DFT results

r2SCAN with a full core hole run on amorphous Ga-Zn oxide (Ga:Zn = 5:1), O atom (of a hydroxyl; neighbours Ga at 1.92 Å (which has 5 O), Ga at 1.95 Å (4 O); H at 0.989 Å; 0.99 Å from the defect) at interstitial H (charge +1; as a hydroxyl; nearest metals Ga at 2.4 Å, Ga at 2.4 Å, Ga at 2.4 Å, Ga at 2.5 Å and Ga at 2.9 Å) (remark: such values missed their lab check; a learned potential made the glass) finished: O K-edge XANES onset shift (same atom, with defect minus without) = 1.93 eV, O K-edge XAS centroid shift vs. the same atom in the defect-free structure = 0.71 eV
r2SCAN with half a core hole run on non-crystalline In–Ga–Zn oxide with [In]:[Ga]:[Zn] = 1:4:1, O atom (of a hydroxyl; neighbours Ga at 1.91 Å (which has 5 O), In at 2.22 Å (5 O), Ga at 2.30 Å (5 O); H at 1.022 Å; 1.02 Å from the defect) at interstitial H (charge +1; as a hydroxyl; nearest metals Ga at 2.3 Å, In at 2.5 Å, In at 2.5 Å, Ga at 2.6 Å and Ga at 2.8 Å) (remark: such values missed their lab check; a learned potential made the glass) finished: O K-edge XANES onset shift (same atom, with defect minus without) = 1.46 eV, O K-edge XAS centroid shift vs. the same atom in the defect-free structure = 1.16 eV
LAK with a full core hole on r2SCAN geometries run on amorphous In-Zn mixed oxide with a molar In-to-Zn ratio of 1:5, O atom (of a hydroxyl; neighbours Zn at 2.06 Å (which has 4 O), Zn at 2.07 Å (4 O), Zn at 2.09 Å (4 O); H at 0.970 Å; 0.97 Å from the defect) at interstitial H (charge +1; as a hydroxyl; nearest metals Zn at 2.4 Å, Zn at 2.5 Å, Zn at 2.5 Å, Zn at 2.6 Å and Zn at 2.7 Å) (remark: such values missed their lab check; a learned potential made the glass; includes a lasting rearrangement of the glass) finished: O K-edge XANES onset shift (same atom, with defect minus without) = 1.08 eV, O K-edge XAS centroid shift vs. the same atom in the defect-free structure = 0.78 eV
LAK with a full core hole on r2SCAN geometries run on non-crystalline In–Ga–Zn oxide with [In]:[Ga]:[Zn] = 1:1:2, O atom (neighbours Zn at 1.86 Å (which has 3 O), Ga at 1.87 Å (4 O), Ga at 1.89 Å (4 O); 3.33 Å from the defect) at an O vacancy (charge +2; the missing O was bonded to 2 In and 1 Ga; nearest metals In at 2.3 Å, In at 2.3 Å, Ga at 3.2 Å, Ga at 3.3 Å and Ga at 3.3 Å) (remark: such values missed their lab check; a learned potential made the glass; includes a lasting rearrangement of the glass) finished: O K-edge XANES onset shift (same atom, with defect minus without) = -0.15 eV, O K-edge XAS centroid shift vs. the same atom in the defect-free structure = -0.02 eV
r2SCAN with half a core hole run on amorphous In-Ga oxide (In:Ga = 1:5), O atom (neighbours Ga at 1.85 Å (which has 5 O), Ga at 1.88 Å (5 O), Ga at 1.94 Å (4 O); 2.62 Å from the defect) at an O vacancy (charge 0; the missing O was bonded to 3 Ga; nearest metals Ga at 1.5 Å, Ga at 1.6 Å, Ga at 2.1 Å, Ga at 3.3 Å and Ga at 3.4 Å) (remark: such values missed their lab check; a learned potential made the glass) finished: O K-edge XANES onset shift (same atom, with defect minus without) = -0.65 eV, O K-edge XAS centroid shift vs. the same atom in the defect-free structure = 0.00 eV
LAK with a full core hole on r2SCAN geometries run on non-crystalline In–Ga–Zn oxide with [In]:[Ga]:[Zn] = 4:1:1, O atom (of a hydroxyl; neighbours In at 2.09 Å (which has 6 O), In at 2.19 Å (5 O); H at 0.976 Å; 0.98 Å from the defect) at interstitial H (charge +1; as a hydroxyl; nearest metals Zn at 2.5 Å, In at 2.6 Å, In at 2.6 Å, In at 3.3 Å and Zn at 3.4 Å) (remark: such values missed their lab check; a learned potential made the glass) finished: O K-edge XANES onset shift (same atom, with defect minus without) = 1.97 eV, O K-edge XAS centroid shift vs. the same atom in the defect-free structure = 0.86 eV
r2SCAN with half a core hole run on amorphous Ga-Zn mixed oxide with a molar Ga-to-Zn ratio of 2:1, O atom (neighbours Ga at 1.85 Å (which has 4 O), Ga at 1.87 Å (3 O), Zn at 2.17 Å (6 O); 2.92 Å from the defect) at an O vacancy (charge 0; the missing O was bonded to 2 Ga and 1 Zn; nearest metals Ga at 1.5 Å, Ga at 1.7 Å, Zn at 2.2 Å, Ga at 3.2 Å and Ga at 3.3 Å) (remark: such values missed their lab check; a learned potential made the glass) finished: O K-edge XANES onset shift (same atom, with defect minus without) = -1.28 eV, O K-edge XAS centroid shift vs. the same atom in the defect-free structure = 0.05 eV
r2SCAN with half a core hole run on amorphous Ga-Zn mixed oxide with a molar Ga-to-Zn ratio of 1:1, O atom (neighbours Ga at 1.81 Å (which has 4 O), Ga at 1.84 Å (4 O), Zn at 2.11 Å (4 O); 3.52 Å from the defect) at an O vacancy (charge +2; the missing O was bonded to 2 Ga and 1 Zn; nearest metals Zn at 2.5 Å, Ga at 2.9 Å, Ga at 2.9 Å, Zn at 2.9 Å and Ga at 3.1 Å) (remark: such values missed their lab check; a learned potential made the glass; includes a lasting rearrangement of the glass) finished: O K-edge XANES onset shift (same atom, with defect minus without) = -0.81 eV, O K-edge XAS centroid shift vs. the same atom in the defect-free structure = -0.44 eV
r2SCAN with half a core hole run on amorphous Ga-Zn mixed oxide with a molar Ga-to-Zn ratio of 1:2, O atom (neighbours Ga at 1.87 Å (which has 4 O), Zn at 1.96 Å (4 O), Zn at 2.03 Å (4 O), Zn at 2.12 Å (4 O); 2.69 Å from the defect) at an O vacancy (charge +2; the missing O was bonded to 1 Ga and 2 Zn; nearest metals Zn at 2.3 Å, Zn at 2.6 Å, Ga at 2.9 Å, Zn at 3.1 Å and Zn at 3.1 Å) (remark: such values missed their lab check; a learned potential made the glass) finished: O K-edge XANES onset shift (same atom, with defect minus without) = 0.23 eV, O K-edge XAS centroid shift vs. the same atom in the defect-free structure = 0.02 eV
r2SCAN with a full core hole run on amorphous In-Ga oxide (In:Ga = 2:1), O atom (of those within 4 Å) whose 1s level changes most at an O vacancy (charge +2) (remark: such values missed their lab check; a learned potential made the glass; some sites aren't minima in HSE06; some sites include a lasting rearrangement of the glass) finished: O K-edge NEXAFS onset shift from the defect-free reference at the same atom, averaged over 5 sites with 3 In nearest neighbors = -0.39 eV, O K-edge onset shift relative to the same atom without the defect, averaged over the 6 sites bonded to 3 In and 1 Ga = 0.06 eV, O K-edge onset shift relative to the same atom without the defect, averaged over the 4 sites bonded to 1 In and 2 Ga = 0.19 eV, average shift in the center of gravity of the O K-edge absorption spectrum relative to the same atom without the defect (35 sites) = -0.12 eV, O K-edge XANES centroid shift vs. the same atom without the defect (min of 35 sites) = -0.95 eV, shift in the center of gravity of the O K-edge absorption spectrum relative to the same atom in the defect-free structure, highest value among 35 sites = 0.43 eV
r2SCAN with a full core hole run on non-crystalline In–Ga–Zn oxide with [In]:[Ga]:[Zn] = 2:3:1, O atom (neighbours Ga at 1.88 Å (which has 4 O), In at 2.05 Å (5 O), In at 2.36 Å (7 O), In at 2.44 Å (6 O); 2.31 Å from the defect) at an O vacancy (charge +2; the missing O was bonded to 3 In and 1 Ga; nearest metals In at 2.4 Å, In at 2.4 Å, In at 2.5 Å, Ga at 2.6 Å and Ga at 2.6 Å) (remark: such values missed their lab check; a learned potential made the glass; includes a lasting rearrangement of the glass) finished: O K-edge XANES onset shift (same atom, with defect minus without) = -0.13 eV, O K-edge XAS centroid shift vs. the same atom in the defect-free structure = 0.09 eV
r2SCAN with half a core hole run on InGaZnO₄ with an amorphous structure, O atom (neighbours Ga at 1.84 Å (which has 4 O), Zn at 2.02 Å (4 O), In at 2.11 Å (5 O); 3.22 Å from the defect) at an O vacancy (charge +2; the missing O was bonded to 4 Zn; nearest metals Zn at 2.3 Å, Zn at 2.4 Å, Zn at 2.4 Å, Zn at 3.3 Å and Zn at 3.4 Å) (remark: such values missed their lab check; a learned potential made the glass) finished: O K-edge XANES onset shift (same atom, with defect minus without) = -0.75 eV, O K-edge XAS centroid shift vs. the same atom in the defect-free structure = 0.02 eV
LAK with a full core hole on r2SCAN geometries run on amorphous In-Ga-Zn oxide (In:Ga:Zn = 3:2:1), O atom (of a hydroxyl; neighbours Zn at 2.08 Å (which has 4 O), In at 2.15 Å (6 O), In at 2.32 Å (6 O); H at 0.999 Å; 1.0 Å from the defect) at interstitial H (charge +1; as a hydroxyl; nearest metals In at 2.5 Å, Zn at 2.5 Å, Zn at 2.8 Å, In at 2.9 Å and In at 3.0 Å) (remark: such values missed their lab check; a learned potential made the glass) finished: O K-edge XANES onset shift (same atom, with defect minus without) = 1.78 eV, O K-edge XAS centroid shift vs. the same atom in the defect-free structure = 1.05 eV
r2SCAN with half a core hole run on amorphous In-Ga-Zn oxide (In:Ga:Zn = 1:3:6), O atom (of a hydroxyl; neighbours Ga at 1.86 Å (which has 4 O), Zn at 1.97 Å (4 O); H at 1.018 Å; 1.02 Å from the defect) at interstitial H (charge +1; as a hydroxyl; nearest metals Ga at 2.2 Å, Zn at 2.3 Å, Zn at 2.3 Å, Zn at 2.7 Å and Zn at 2.8 Å) (remark: such values missed their lab check; a learned potential made the glass; includes a lasting rearrangement of the glass) finished: O K-edge XANES onset shift (same atom, with defect minus without) = 1.76 eV, O K-edge XAS centroid shift vs. the same atom in the defect-free structure = 1.48 eV
r2SCAN with half a core hole run on non-crystalline In–Ga–Zn oxide with [In]:[Ga]:[Zn] = 2:1:3, O atom (neighbours Zn at 2.01 Å (which has 4 O), Zn at 2.04 Å (5 O), In at 2.12 Å (5 O), In at 2.15 Å (5 O); 2.12 Å from the defect) at an O vacancy (charge +2; the missing O was bonded to 1 In, 1 Ga and 2 Zn; nearest metals Zn at 1.8 Å, In at 2.1 Å, Zn at 2.5 Å, Ga at 2.7 Å and Zn at 3.1 Å) (remark: such values missed their lab check; a learned potential made the glass; includes a lasting rearrangement of the glass) finished: O K-edge XANES onset shift (same atom, with defect minus without) = 0.15 eV, O K-edge XAS centroid shift vs. the same atom in the defect-free structure = 0.49 eV
r2SCAN with a full core hole run on amorphous In-Zn mixed oxide with a molar In-to-Zn ratio of 5:1, O atom (neighbours Zn at 1.99 Å (which has 4 O), In at 2.10 Å (5 O), In at 2.20 Å (5 O), In at 2.38 Å (5 O); 3.97 Å from the defect) at an O vacancy (charge +2; the missing O was bonded to 4 In; nearest metals In at 2.2 Å, In at 2.2 Å, In at 2.4 Å, In at 2.4 Å and In at 3.0 Å) (remark: such values missed their lab check; a learned potential made the glass) finished: O K-edge XANES onset shift (same atom, with defect minus without) = -0.03 eV, O K-edge XAS centroid shift vs. the same atom in the defect-free structure = -0.04 eV
r2SCAN with a full core hole run on non-crystalline In–Ga–Zn oxide with [In]:[Ga]:[Zn] = 2:1:1, O atom (neighbours In at 2.08 Å (which has 4 O), In at 2.20 Å (5 O), In at 2.22 Å (5 O), In at 2.23 Å (5 O); 2.3 Å from the defect) at an O vacancy (charge 0; the missing O was bonded to 3 In; nearest metals In at 1.7 Å, In at 1.9 Å, In at 2.3 Å, In at 3.1 Å and Ga at 3.3 Å) (remark: such values missed their lab check; a learned potential made the glass) finished: O K-edge XANES onset shift (same atom, with defect minus without) = -0.28 eV, O K-edge XAS centroid shift vs. the same atom in the defect-free structure = -0.07 eV